DFT results

Compound; Space group; experimental value; Theory; Formation enthalpy [eV atom⁻¹]
F6KLiSi; P312; -; r2SCAN+rVV10; -3.42
zirconium trichloride; P63/mcm; ZrCl3 (phase not stated): formation enthalpy -171 kcal/mol (298 K); optB86b-vdW; -1.98